Computed values

formula, symmetry, system, method, result
MnCoAs, P-62m, (21-31) surface, DFT-r2SCAN, surface energy γ 1.17 J m⁻²
Sc2V3Sb4, #2, -, r2SCAN+rVV10, density ρ 6.26 g cm⁻³; energy above the convex hull of competing phases 40 meV per atom; crystal binding energy relative to isolated atoms 4.44 eV/atom; D(E_F) 0.31 per eV per atom
chalcopyrite BeSiAs2, -, -, derived from AFQMC on cohesion (with the RPA's size correction), electron correlation contribution to the cohesive energy 1.66 eV/atom
Cs2Fe2HfO3(PO4)2, #155, transition: Néel, HSE06 fit to orders, Néel temperature in the mean-field approximation from a fit to HSE06 energies of magnetic configurations 1277 K; Weiss temperature θ from exchange constants fitted to HSE06 spin-configuration energies -1320 K; magnon band width W_mag (HSE06 fit to spin configurations) 131 meV; magnon velocity from HSE06 energy mapping 44.8 km/s
CaCrO3, Pnma, bands: r2scan, DFT-r2SCAN, frontier d-electron bandwidth W 2.15 eV; dominant hopping parameter t for the frontier d bands 0.266 eV; on-site energy spread within the frontier d manifold 0.14 eV
PdVSe4, #164, -, DFT-r2SCAN, volume per atom 21.4 A^3/atom
LiAg2F6, P321, -, DFT-HSE06, calculated direct gap E_g^dir 1.38 eV
V8MoGe(112), #10, -, DFT-r2SCAN, work function 4.58 eV